DFT results

We ran r2SCAN on Co$_{\mathrm{Ni}}$ in hafnium zirconium nickel antimonide (Hf$_2$ZrNi$_4$Sb$_4$) in I$\bar{4}$2m (1 of 16 replaced) and found that its total spin moment m$_s$ of the cell is 1 μ_B and its largest local spin magnetic moment μ$_{spin}$ is 1.085 μ_B. We ran r2SCAN on Ge$_{\mathrm{As}}$ in calcium copper arsenide (CaCu$_2$As$_2$) in P$\bar{3}$m1 (1 of 18 replaced) and found that its mean density of states in a window of roughly ±0.4 eV centred on E$_F$ is 0.600 states/eV per atom.